We ran r2SCAN ΔSCF on r2SCAN+rVV10 geometries on a Cl atom (bonded to Si of the surface; one of 2 alike) of reacted GeCl4 (split into Cl2Ge (on Si) and 2 × Cl (on Si)) on bare (100)-oriented silicon surface with asymmetric dimers in a primitive (2×2) pattern (coverage 0.85 per nm²) (remark: its lab check passed, but had no case like this; other products may be lower) and found that its Cl 2p3/2 BE (vs. E_vac of the adsorbate-free surface, one-point calibration to experiment) is 204.20 eV.

We ran LAK on r2SCAN geometries on an H atom (neighbours Ga at 1.70 Å (which has 5 O), In at 2.00 Å (5 O); nearest O at 2.48 and 2.55 Å) at interstitial H (charge -1; as H on metal; nearest metals Ga at 1.7 Å, In at 2.0 Å, Ga at 2.7 Å, In at 3.3 Å and In at 3.3 Å) in amorphous In-Ga oxide (In:Ga = 1:1) (remark: such values missed their lab check, which had only other elements; a learned potential made the glass; usually not the lowest form at this charge) and found that its ²H QCC (C_Q) is 0.075 MHz and its EFG asymmetry parameter η is 0.06.

When the gas-phase ion-pair formation e⁻ + AlMeBr → AlMe⁺ + Br⁻ + e⁻ is calculated with B2GP-PLYP-D3(BJ)//ωB97X-D3(BJ) (remark: not checked against measurements), the thermodynamic threshold (T = 0 K) is 7.40 eV.

When Ti on In's site in zinc-blende InSb (space group F-43m) is calculated with DD-RSH-CAM, the shortest Ti–Sb separation, defect charge 0 is 2.75 Å, the off-center distance of the Ti dopant, charge state 0 is 0.13 Å, the shortest Ti–Sb separation, defect charge -1 is 2.79 Å and the off-center distance of the Ti dopant, charge state -1 is 0.07 Å.

When the reaction [C4H4N]* + MoO2Cl2 → Cl* + [C4H4N]MoO2Cl* at a full inhibitor layer of pyrrole (bound by pyrrole → C4H4N* + ½ H2; 4.6 per nm²) on pristine Mo(110) (1.54 nm² cell) is calculated with r2SCAN+rVV10 (remark: not checked against measurements; from a constrained structure, not a true saddle; the adsorbed precursor is ionized, so this holds only at about one per cell), the activation barrier from the adsorbed state is 0.80 eV.

When an In atom (bonded to 5 O; 3.93 Å from the defect) at interstitial H (charge +1; as a hydroxyl; nearest metals Ga at 2.5 Å, In at 2.6 Å, In at 2.8 Å, Zn at 2.8 Å and Ga at 2.8 Å) in amorphous InGaZnO4 is calculated with r2SCAN (remark: not checked against measurements; a learned potential made the glass; without the cell's charged background, about 0.2 eV higher per unit of positive charge; with the core hole its sign may differ), the initial-state contribution to the In 1s binding energy shift from the average over In atoms in the defect-free film is 0.14 eV and the initial-state In 1s core-level binding energy shift relative to the same atom in the defect-free structure is 0.06 eV.

We ran optB88-vdW//rev-vdW-DF2 on the surface reaction Mo(NH2)F3(ads) + H(ads) → Mo(NH2)F2(ads) + HF(ads) on Mo/N-terminated β-Mo2N(001) (remark: this method puts whole depositions too far uphill) and found that its reaction energy at infinite separation of the adsorbed species is 1.86 eV.

We ran r2SCAN+rVV10 on H-covered AlN(10-10) at a coverage of 6.5 H atoms/nm², starting from the clean surface (0.93 nm² cell) and found that its ΔE_vac vs. the unmodified surface (referenced to the potential deep in the slab) is 0.63 eV.

We ran r2SCAN on the (011) twin boundary in MnP-type NiSi with interstitial H (most stable site, one solute atom per 0.66 nm²) and found that its d_min(H-Ni) at the H solute is 1.67 Å, its d_min(H-Si) at the H solute is 1.84 Å, its Bader charge of the H solute is -0.31 e and its atomic volume of the H solute (Voronoi) is 7.8 Å^3.

When the gas-phase reaction InHF2 → InF2 + H is calculated with PBE0-D3(BJ), the initial-state In-H bond length for the ligand that is lost is 1.682 Å, the cumulative Wiberg-Mayer bond order of the leaving ligand to the remaining fragment is 0.91, the relaxed force constant (1/compliance constant) of the scissile bond is 217 N/m, the Bader fragment charge of the leaving ligand before dissociation is -0.24 e and the electronic dissociation energy to frozen fragments is 290 kJ/mol.

When the gas-phase dissociation Hf(EtCp)(NMe2)3 → Hf(EtCp)(NMe2)2 + NMe2 is calculated with r2SCAN-D4//ωB97X-D3(BJ) (remark: not checked against measurements), the BDE(0 K) is 3.62 eV.

When anion dissociation (SiF2ClBr⁻ → SiF2Br⁻ + Cl, gas phase) is calculated with ωB97M-V//ωB97X-D3(BJ) (remark: not checked against measurements), the dissociation energy at 0 K is 2.72 eV.